## CoSi2 (space group Fm-3m)
RPBE on rescaled r2SCAN geometries results
formation energy from the elements: -0.42 eV per atom
observed: formation enthalpy -102.93 kJ/mol, or -0.35559 eV/atom